When tetragonal ZrVAs (space group I4/mmm) is calculated with DFT (r2SCAN) (remark: The state that began with all its spins parallel has lost its moments, and lies 34 meV per spin above this order in r2SCAN, which is far less than parallel spins do in the model. So its spins don't follow the model, and none of these values can be relied on), the Curie Weiss temperature is -522 K.

We ran DFT (r2SCAN) on MnZrSe3 (space group P21/m) and found that its Curie Weiss temperature is -283 K.

When tetragonal cadmium manganite (space group I4₁/amd) is calculated with DFT (r2SCAN), the Curie Weiss temperature is -226 K. Experiment gives CdMn2O4 (spinel, I41/amd) a Curie-Weiss temperature of -470 K.

We ran DFT (r2SCAN) on hexagonal Ti₅In (space group P6̄2m) and found that its Curie Weiss temperature is 92 K.

When double perovskite Sr₂CuIrO₆ is calculated with DFT (r2SCAN), the Curie Weiss temperature is -115 K.

When tetragonal V₂RhPt (space group P4/mmm) is calculated with DFT (r2SCAN) (remark: The state that began with all its spins parallel has lost its moments, and lies 12 meV per spin above this order in r2SCAN, which is far less than parallel spins do in the model. So its spins don't follow the model, and none of these values can be relied on), the Curie Weiss temperature is -330 K.

When Cr3N2 (space group R-3c) is calculated with DFT (r2SCAN), the Curie Weiss temperature is -1010 K.

We ran DFT (r2SCAN) on triclinic Fe₂GeO₅ (space group P1̄) and found that its Curie Weiss temperature is -320 K.

When hexagonal EuHgSn (space group P6₃mc) is calculated with r2SCAN+U, the Curie Weiss temperature is -12 K.

We ran r2SCAN+U on LiEuP3O9 (space group P-1) and found that its Curie Weiss temperature is -0.091 K.

When tetragonal V₂FeNi (space group P4/mmm) is calculated with DFT (r2SCAN), the Curie Weiss temperature is -877 K, the spin wave stiffness is 1390 meV Å² and the exchange stiffness is 21 pJ/m.

We ran DFT (r2SCAN) on orthorhombic Nb₆VAl (space group Cmmm) and found that its Curie Weiss temperature is 165 K.

When rhombohedral CuMn₃O₈ (space group R3̄m) is calculated with DFT (r2SCAN), the Curie Weiss temperature is -26 K.

When monoclinic AgPb₃Br₆Cl₂ (space group C2/m) is calculated with DFT (r2SCAN), the Curie Weiss temperature is 15 K.

When tetragonal WCo₂Ni (space group I4/mmm) is calculated with DFT (r2SCAN) (remark: The state that began with all its spins parallel has moments of quite other sizes, and lies 18 meV per spin above this order in r2SCAN, which is far less than in the model. So its spins don't follow the model, and none of these values can be relied on), the Curie Weiss temperature is -495 K.

When rhombohedral Ba₂FePtO₆ (space group R3̄m) is calculated with DFT (r2SCAN), the Curie Weiss temperature is 269 K.